Calculated properties

## BaAu2GaAl(100) surface [I-4m2], film thickness 8.9 Å
r2SCAN+D3(BJ)-ATM+SOC results
D(E) averaged from about 0.2 eV below to about 0.2 eV above E_F: 0.651 states/eV per atom

## NbV4W5(110) surface [P4/mmm], film thickness 4.4 Å
HSE06 results
D(E) averaged from about 0.2 eV below to about 0.2 eV above E_F: 0.961 states/eV per atom

## CoPt8(100) surface [I4/mmm], film thickness 4.1 Å
HSE06 results
D(E) averaged from about 0.2 eV below to about 0.2 eV above E_F: 0.559 states/eV per atom
maximum atom-resolved spin moment: 2.488 μ_B

## Ir2Cu3Al3 [P3m1]
r2SCAN results
D(E) averaged from about 0.2 eV below to about 0.2 eV above E_F: 0.310 states/eV per atom

## Sc4ZrN4 [I4/m]
r2SCAN results
D(E) averaged from about 0.2 eV below to about 0.2 eV above E_F: 0.311 states/eV per atom

## TaCo3(0001) surface [P63/mmc], film thickness 6.2 Å
HSE03 results
D(E) averaged from about 0.2 eV below to about 0.2 eV above E_F: 0.255 states/eV per atom
spin polarization P close to the Fermi level: -43.29 %
maximum atom-resolved spin moment: 1.631 μ_B

## Ti2Rh3Cu(10-10) surface [P-3m1], film thickness 7.4 Å
SOGGA results
D(E) averaged from about 0.2 eV below to about 0.2 eV above E_F: 0.783 states/eV per atom

## BaAu2InSn [I-4m2]
LDA results
D(E) averaged from about 0.2 eV below to about 0.2 eV above E_F: 0.473 states/eV per atom